Computed values

According to ωB97M-V//ωB97X-D3(BJ), the gas-phase dissociative electron attachment e⁻ + HCN → CN⁻ + H (parent molecule: hydrogen cyanide) (remark: not checked against measurements) has a thermochemical threshold E_th(0 K) of 1.46 eV. According to PBE0-D3(BJ)//ωB97X-D3(BJ), dissociative electron capture by gaseous ZnCl(OSiH₃) to give Zn(OSiH₃)⁻ and atomic chlorine (remark: not checked against measurements) has a thermochemical threshold E_th(0 K) of 2.35 eV. At the ωB97M-V//ωB97X-D3(BJ) level, O⁻ production by DEA to gas-phase VOF₃ with VF₃ as the neutral fragment (remark: not checked against measurements; unsure, as CCSD(T) disagrees) shows a thermochemical threshold E_th(0 K) of 3.71 eV. According to B2GP-PLYP-D3(BJ)//ωB97X-D3(BJ), the gas-phase ion-pair formation e⁻ + AlH3(NH3) → AlH2(NH3)⁺ + H⁻ + e⁻ (remark: not checked against measurements) has a thermochemical threshold E_th(0 K) of 8.62 eV. According to B2GP-PLYP-D3(BJ)//ωB97X-D3(BJ), the EI fragmentation HfF₃(OH) + e⁻ → [OH]⁺ + HfF₃ + 2e⁻ (gas phase) (remark: not checked against measurements) has a thermochemical threshold E_th(0 K) of 18.73 eV. At the ωB97M-V//ωB97X-D3(BJ) level, the gas-phase dissociative electron attachment e⁻ + BH3(PMe3) → BH2(PMe3)⁻ + H (remark: not checked against measurements) shows a thermochemical threshold E_th(0 K) of 4.02 eV. At the ωB97M-V//ωB97X-D3(BJ) level, the gas-phase dissociative ionization e⁻ + PhCHO → Ph + HCO⁺ + 2 e⁻ (parent molecule: benzaldehyde) shows a thermochemical threshold E_th(0 K) of 12.42 eV. At the ωB97M-V//ωB97X-D3(BJ) level, dissociative electron capture by gaseous RuO₃F to give RuO₃⁻ and atomic fluorine (remark: not checked against measurements) shows a thermochemical threshold E_th(0 K) of -0.33 eV. At the ωB97M-V//ωB97X-D3(BJ) level, the gas-phase dissociative ionization e⁻ + SiCl3(StBu) → SiCl3 + StBu⁺ (rearranged) + 2 e⁻ (remark: not checked against measurements) shows a thermochemical threshold E_th(0 K) of 10.10 eV. According to ωB97M-V//ωB97X-D3(BJ), dissociative ionization of gaseous Bi(SH) to Bi + SH⁺ + 2 e⁻ by electron impact (remark: not checked against measurements) has a thermochemical threshold E_th(0 K) of 12.69 eV. According to ωB97M-V//ωB97X-D3(BJ), dissociative electron capture by gaseous InCl(PH₃) to give In(PH₃)⁻ and atomic chlorine (remark: not checked against measurements) has a thermochemical threshold E_th(0 K) of 4.26 eV. At the CCSD(T)//ωB97X-D3(BJ) level, dissociative electron capture by gaseous CFClBr₂ to give CFBr₂⁻ and atomic chlorine (remark: not checked against measurements) shows a thermochemical threshold E_th(0 K) of 0.79 eV. At the B2GP-PLYP-D3(BJ)//ωB97X-D3(BJ) level, the gas-phase dissociative ionization e⁻ + MoO(Me-amd)2 → Mo(Me-amd)2⁺ + O + 2 e⁻ (Me-amd: N,N'-dimethylacetamidinato) (remark: not checked against measurements) shows a thermochemical threshold E_th(0 K) of 12.61 eV. At the B2GP-PLYP-D3(BJ)//ωB97X-D3(BJ) level, the gas-phase dissociative electron attachment e⁻ + SiMe3(nPr) → SiMe3 + nPr⁻ (remark: not checked against measurements) shows a thermochemical threshold E_th(0 K) of 3.85 eV. According to PBE0-D3(BJ)//ωB97X-D3(BJ), the gas-phase dissociative ionization e⁻ + Se(OH)(OiPr) → Se(OiPr) + OH⁺ + 2 e⁻ (remark: not checked against measurements) has a thermochemical threshold E_th(0 K) of 15.73 eV. According to r2SCAN-D4//ωB97X-D3(BJ), the gas-phase dissociative electron attachment e⁻ + TaCl(OMe) → TaCl⁻ + OCH3 (remark: not checked against measurements; a ground state's spin is unsure) has a thermochemical threshold E_th(0 K) of 4.30 eV. At the r2SCAN-D4//ωB97X-D3(BJ) level, the electron-induced heterolytic cleavage ZnCl₂ → ZnCl⁺ + Cl⁻ in the gas phase (remark: not checked against measurements) shows a thermochemical threshold E_th(0 K) of 9.92 eV. According to r2SCAN-D4//ωB97X-D3(BJ), the gas-phase dissociative electron attachment e⁻ + ZnH(NEtMe) → ZnH⁻ + NEtMe (remark: not checked against measurements) has a thermochemical threshold E_th(0 K) of 2.06 eV. At the ωB97M-V//ωB97X-D3(BJ) level, the electron-induced heterolytic cleavage WI₆ → WI₅⁺ + I⁻ in the gas phase (remark: not checked against measurements; a ground state's spin is unsure; the neutral has a lower form) shows a thermochemical threshold E_th(0 K) of 5.48 eV. According to CCSD(T)//ωB97X-D3(BJ), electron-impact cracking of IrHCl₃ gas to IrHCl₂⁺ + Cl + 2e⁻ (remark: not checked against measurements) has a thermochemical threshold E_th(0 K) of 12.03 eV. According to PBE0-D3(BJ)//ωB97X-D3(BJ), dissociative ionization of gaseous IF₇ into IF₆ + F⁺ + 2 e⁻ by electron impact (remark: not checked against measurements) has a thermochemical threshold E_th(0 K) of 18.67 eV. At the CCSD(T)//ωB97X-D3(BJ) level, the gas-phase dissociative electron attachment e⁻ + AsCl2(NEtMe) → AsCl2⁻ + NEtMe (remark: not checked against measurements; a ground state's spin is unsure) shows a thermochemical threshold E_th(0 K) of 0.85 eV. At the ωB97M-V//ωB97X-D3(BJ) level, the gas-phase ion-pair formation e⁻ + Mo(cod)(CO) → Mo(cod)⁻ + CO⁺ + e⁻ (cod: 1,5-cyclooctadiene) (remark: not checked against measurements; a ground state's spin is unsure; spin-contaminated) shows a thermochemical threshold E_th(0 K) of 15.11 eV. At the r2SCAN-D4//ωB97X-D3(BJ) level, electron-impact production of F⁺ from gaseous SF with neutral S and 2 free electrons in the final state (remark: not checked against measurements) shows a thermochemical threshold E_th(0 K) of 21.24 eV.